compound, case, theory, length of the shortest adsorbate-to-surface Ti-Pt bond [Å]
TDMAT on clean Pt(111), "intact molecule, surface coverage 0.94 nm^-2", vdW-DF2, 2.82